Simulation summary

Q: What does HSE06 give for a V_As–2H complex near the Al2O3/Ga-terminated GaAs(001) interface (GaAs side, 1.7 Å from interface 1, i.e. the upper (001) face of GaAs with cation termination meeting Al2O3) (remark: one site in one model; the defect moves or rebonds away from this site; includes a wider rearrangement of the stack; a lower state of another sort isn't counted; not checked against measurements)?
A: The passivation reaction energy relative to H2 molecules, with the Fermi level at GaAs midgap (negative if exothermic) is -1.10 eV.